Calculated properties

When the Σ29 (520)[001] symmetric tilt grain boundary in fluorite NiSi2 is calculated with r²SCAN (remark: not checked against measurements; a lower structure may exist; may depend on the cell's size), the work of separation is 2.04 J/m². When an isolated neutral N–Xe atom pair (collision: head-on, energy: CM frame, electronic state: lowest found) is calculated with scalar-relativistic Hartree-Fock (remark: not checked against measurements), the distance of closest approach (at 1 eV) is 2.515 Å, the distance of closest approach (at 3 eV) is 2.107 Å, the distance of closest approach (at 10 eV) is 1.507 Å, the distance of closest approach (at 30 eV) is 1.219 Å, the distance of closest approach (at 100 eV) is 0.944 Å and the distance of closest approach (at 300 eV) is 0.687 Å. We ran r2SCAN+rVV10 on the reaction O-H* + AlMe2(OiPr) → O-AlMe(OiPr)* + CH4 (AlMe2(OiPr) = isopropoxodimethylaluminium) at a full inhibitor layer of bis(dimethylamino)dimethylsilane (bound by SiMe2(NMe2)2 + H* → SiC4H12N* + C2H7N; 2.1 per nm²) on amorphous SiO₂ with 4.1 OH per 100 Å² of surface (slab cell with a surface area of 1.45 nm²) (remark: one patch of a glass that a learned potential made; the slab has a lower form) and found that its Bader charge of the reacting O atom at the transition state is -1.59 e, its Bader charge of the reacting H atom at the transition state is 0.57 e, its Bader charge of the reacting Al atom at the transition state is 2.48 e and its Bader charge of the reacting C atom at the transition state is -0.72 e. When the reaction Ge2H6(g) → GeH3* + GeH3* (dissociative adsorption) at the two atoms of one dimer (bare Ge and bare Ge) on H-terminated Si₀.₅Ge₀.₅(001)-(2×1) apart from the reaction site, pseudomorphically strained to Si (−2.0%) (lateral cell area of 2.36 nm²) is calculated with r2SCAN+rVV10 (remark: this method missed its lab check on barriers; one random arrangement of the alloy), the activation barrier (from the adsorbed state) is 0.94 eV, the transition-state energy (relative to the separated reactants) is 0.44 eV and the overall barrier (largest rise from any state to a later one) is 0.94 eV. When monoclinic (P21/c) Hf0.25Zr0.75O2 (stress-free, one quasi-random Zr24Hf8O64 cell) is calculated with r2SCAN+rVV10, the mean Born effective charge of Hf is 5.21 e, the mean Born effective charge of Zr is 5.28 e and the mean Born effective charge of O is -2.63 e. We ran PBEsol on the substitutionally Bi-doped Σ5 (210)[001] symmetric tilt GB in fcc Cu (boundary decorated with one Bi atom per 0.14 nm², elongated along its normal at 0 K with the cross-section held fixed, bicrystal cell of 30 sites, smallest width 3.6 Å, interboundary distance 12 Å) (remark: not checked against measurements; usually a few % past an instability) and found that its ideal tensile strength (the highest normal stress) is 12.2 GPa. We ran HISS on H_i defect in amorphous In-Zn oxide, cation ratio In:Zn = 2:1 (Fermi energy at EC, chemical potential set by ½H₂) (remark: a learned potential made the glass; the activation energy is too high, to judge by measurements) and found that its standard deviation over samples of the lowest formation energy plus long-range migration barrier (charge +1) is 0.08 eV. We ran r²SCAN on Ca-Si co-doped h-BN-like GaN (25% Ca, 25% Si of cation sites), constrained to be planar (zero pressure, one Ga₂₄Ca₁₂Si₁₂N₄₈ SQS) (remark: not checked against measurements) and found that its energy relative to the wurtzite phase is 359.1 meV per formula unit. We ran rev-vdW-DF2 on r2SCAN+rVV10 geometries on one Mo atom on free-standing pristine graphene (remark: not checked against measurements; assumes that the spin changes freely) and found that its barrier to pass through the sheet from where it lands is 6.35 eV. When an indium substitutional on silicon (In_Si) in GeSi₃ (P4̄m2) (ordered alloy, host site 2g (neighbors: 2 × Si, 2 × Ge, ⟨d⟩ = 2.38 Å)) is calculated with DD-RSH-CAM, the distance from the In atom to its nearest neighbour, Si (charge 0) is 2.52 Å, the displacement of the In atom from the lattice site (charge 0) is 0.05 Å, the distance from the In atom to its nearest neighbour, Si (charge -1) is 2.53 Å and the displacement of the In atom from the lattice site (charge -1) is 0.02 Å. When interstitial Ru in diamond cubic Si (Fd-3m) (charge 0, spin 1, about Td symmetry, nucleus: Si with 4 Si at 2.36 Å, 6.08 Å from the atom with the most spin, mean of 24 alike) is calculated with PBEsol on HSE06 geometries, the net spin on the atom (in its Voronoi cell) is 0.006 electrons. We ran DLPNO-CCSD(T)/CBS//B3LYP-D4 plus ωB97M-V/SMD solvation on Si–O bond cleavage in Si(OH)₂F-OSiH₃ (a cluster model of SiO₂) by OH⁻ in aqueous solution (no further explicit waters, etchant at 1 mol/L, associative path) (remark: this method missed its lab check; with so few waters the separated reactants lie too high, so the etchant seems too reactive) and found that its Gibbs energy barrier at 25 °C (largest rise from the reactants or any minimum reached first) is 57.5 kJ/mol and its log10 of the Eyring rate per bond in s⁻¹ (25 °C, 1 mol/L of etchant) is 2.7. We ran r²SCAN on an O atom (bonded to 3 Ga; 3.02 Å from the defect) at interstitial H (charge -1; as H on metal; nearest metals Ga at 1.6 Å, Zn at 1.8 Å, Ga at 3.0 Å, Ga at 3.3 Å and Zn at 3.4 Å) in amorphous indium gallium zinc oxide with an atomic ratio of In:Ga:Zn = 1:3:2 (remark: such values missed their lab check; a learned potential made the glass; usually not the lowest form at this charge) and found that its quadrupole coupling C_Q of ¹⁷O is 6.01 MHz and its field-gradient asymmetry η is 0.61. When a titanium substitutional on gallium (Ti_Ga) in zincblende GaAs (F4̄3m) (N_defect = 1e20 cm^-3, charge state +1, free-carrier scattering omitted) is calculated with PBEsol (partly with r2SCAN force constants) + T-matrix and Boltzmann transport (remark: the same calculation in r2SCAN missed its lab check on dopants that give free carriers; the defect's scattering is probably a little low; from a small supercell, whose images affect the defect strongly), the lattice thermal conductivity at 300 K (with only the defect's force-constant change) is 21.8 W/(m K). When the pre-reactive complex for gas-phase ligand exchange between ScBr₃ and SiH₃N(CH₃)₂ to give Sc(N(CH₃)₂)Br₂ and SiH₃Br (S = 0) is calculated with r2SCAN-D4//ωB97X-D3(BJ) (remark: not checked against measurements), the enthalpy at 298 K relative to the separated reactants is -149.0 kJ/mol. When slip by 1/3[2-1-10] on (0001) in SiC (P6₃mc) (4H polytype, shuffle set, p = 2×10²⁰ cm⁻³) is calculated with PBEsol on r2SCAN geometries (remark: not checked against measurements), the unstable stacking fault energy (also relaxed sideways) is 3593 mJ/m².